Within HSE, Ba2CaB2S6 (C2/m) is found to have a volume of 24.2 Å³/atom.
A Si_Ga center in rhombohedral Cu1 Ga2 La1 Pt4 (R-3m) (substitution level 1/8) was studied in r²SCAN+SOC, where its substitution energy equals -0.17 eV.
Within N12, monoclinic cupric tungstate (P2_1/c) (remark: not the ground state; doubtful: it includes the strain energy of another functional's geometry) is found to have a formation energy of -1.44 eV/atom. Measurements on CuWO4 (P-1) find a formation enthalpy of -1105 kJ/mol (298 K).
A neutral Ti vacancy (8-fold site) in Ti3Mo2Ni (P4/mmm) (24-atom cell, from the pure elements) was studied in r²SCAN+rVV10, where its formation energy equals 4.05 eV.
A Va_Nb^0 center in cubic Nb1 V2 (Fd-3m) (24-atom simulation cell) was studied in r²SCAN, where its mean outward shift of the defect site's first shell of neighbours equals 0.052 Å and its largest shift of a host atom equals 0.067 Å.
Within r²SCAN, a Br_C center in cubic columbium carbide (substitution level 1/16) is found to have a lattice constant a of 4.550 Å, a mean distance from the doped site to its 6 nearest neighbours of 2.568 Å and a change in volume per atom of 4.688 %.
Within r²SCAN, the (110) surface of Sc8C2O (C2/m) (5.6 Å film) is found to have a work function of 3.04 eV.
tetragonal Bi3 La4 Sb1 Y4 (I4mm) was studied in GGA-PBEsol, where its density of states within about 0.4 eV of the Fermi level equals 1.116 states/eV per atom, its shear modulus (Hill average) equals 30.20 GPa, its Young's modulus (Hill average) equals 77.12 GPa, its highest zone-centre vibration of the computed cell equals 174.5 cm⁻¹, its energy of mixing from LaYBi and LaYSb in the P4/nmm structure equals 1.169 meV/atom and its Poisson's ratio (Hill average) equals 0.277.
Within GGA-PBEsol, a neutral Mg-on-Al antisite in MgGa2Al2 (I4/mmm) (45-atom cell, from the pure elements) is found to have a formation energy of -0.15 eV.
Within HSE, SrCaRu4Ga10 (C2/m) (remark: doubtful: the cell and its end members may not have kept one structure) is found to have an energy of mixing from SrRu2Ga5 and CaRu2Ga5 in the Immm structure of -1.260 meV/atom.
A Cu_Ir center in cubic Al1 Co1 Ir1 Ti1 (F-43m) (substitution level 1/8) was studied in BEEF-vdW, where its density of states within about 0.4 eV of the Fermi level equals 0.478 states/eV per atom, its net spin moment of the cell equals 6.069 μB and its largest spin moment on one atom equals 1.024 μB.
A neutral Pd-on-Mg antisite in SrMgPdZn (R3m) (32-atom cell) was studied in r²SCAN, where its density of states within about 0.4 eV of the Fermi level equals 0.434 states/eV per atom.